Computed values

We ran MACE-MPA-0 (machine-learned potential) on Zn4TaPN6 (Cm) (with the lattice vectors of Zn4AsPN6) and found that its lowest optical phonon at the zone centre (negative if imaginary) is 105.8 cm⁻¹.
When BaSb2O4 (R-3m) is calculated with rVV10, the mean electron effective mass is 2.07 electron masses.
When AlB2N3 (Cmc2_1) (biaxial ε_∥ = +2%, (001) plane) is calculated with DFT (r2SCAN), the lowest optical phonon at the zone centre (negative if imaginary) is 220.8 cm⁻¹, the mean lattice thermal conductivity at 300 K is 78.55 W/(m K) and the mean lattice thermal conductivity at 300 K with a single isotope of each element is 81.56 W/(m K).
When SrFe2SiP (I4mm) is calculated with MACE-MPA-0 (machine-learned potential), the elastic constant C44 is 65.95 GPa, the Poisson's ratio (Hill average) is 0.228, the longitudinal speed of sound in a polycrystal is 5.670 km/s, the transverse speed of sound in a polycrystal is 3.367 km/s and the elastic Debye temperature is 434.8 K.
When TaCr2Mn (F-43m) (biaxial ε_∥ = +2.4%, (111) plane) is calculated with N12, the computed band gap is 0.00 eV.
When YAgSn (P-6m2) is calculated with DFT (r2SCAN), the formation energy is -0.61 eV per atom.
When LiZnAs (P4/nmm) is calculated with DFT (PBEsol), the hole mass (harmonic mean over directions) is 0.252 m_e, the shear modulus (Hill average) is 21.34 GPa, the Young's modulus (Hill average) is 55.74 GPa, the elastic constant C11 is 126.6 GPa and the elastic constant C12 is 4.03 GPa.
When LaScNi2Ga2 (C2/m) is calculated with HSE12s, the volume is 18.5 Å³ per atom.